First-principles data

At the HSE06+D3 level, O (space group #136) (at 2 GPa) shows a (V − V0)/V0 of -20.90 %.
At the HSE06 level, TiAgLaO₄ (space group #129) (at 12 GPa) shows a (V − V0)/V0 of -7.614 %.
At the r2SCAN level, NiAs-type VS (space group #194) (at 2.5 GPa) shows a (V − V0)/V0 of -1.437 %.
At the r2SCAN level, YSc₃N₂ (space group #194) (at 4 GPa) shows a (V − V0)/V0 of -3.865 %.
At the r2SCAN level, ZnAg₂IrSc₄ (space group #166) (at 12 GPa) shows a (V − V0)/V0 of -9.063 %.
According to r2SCAN, AgCuTiF₈ (space group #156) (at 8 GPa) has a (V − V0)/V0 of -6.923 %.
According to r2SCAN+D3(BJ), AlGa₃Se₃S (space group #156) (at 1.5 GPa) has a (V − V0)/V0 of -4.226 %.
According to r2SCAN, AlRbSe₂O₈ (space group #164) (at 4 GPa) has a (V − V0)/V0 of -10.33 %.
According to r2SCAN+D3(BJ), W₂N₃ (space group #194) (at 3 GPa) has a (V − V0)/V0 of -2.750 %.
At the r2SCAN level, In₃BN₂P₂ (space group #156) (at 3 GPa) shows a (V − V0)/V0 of -2.698 %.
At the r2SCAN level, Ga₅In₂As₅Sb₂ (space group #160) (at 2 GPa) shows a (V − V0)/V0 of -3.050 %.
According to r2SCAN+D3(BJ), C11H15CuCl2N2O2 (space group P1) (at 4 GPa) has a (V − V0)/V0 of -14.41 %.
At the r2SCAN level, CuMn₄V₅ (space group #123) (at 3 GPa) shows a (V − V0)/V0 of -1.195 %.
According to r2SCAN, NbTaVN₃ (space group #156) (at 3 GPa) has a (V − V0)/V0 of -0.908 %.
At the r2SCAN level, In₆P₄AsSb (space group #156) (at 1.5 GPa) shows a (V − V0)/V0 of -2.327 %.
According to r2SCAN, GeSi₃C₃ (space group #160) (at 10 GPa) has a (V − V0)/V0 of -6.998 %.